First-principles data

[r2SCAN molecular dynamics] clean Pt(111) surface, one impact of a neutral 14.3 eV Xe atom, incident angle 45° (0° = normal), undeflected path 1.61 Å from one Pt and 1.20 Å from a second, both in the top layer, sample at 0 K, depths referenced to the topmost host atom, negative outward (remark: one trajectory, not a mean): substrate kinetic energy Ek at 320.8 fs = 2.54 eV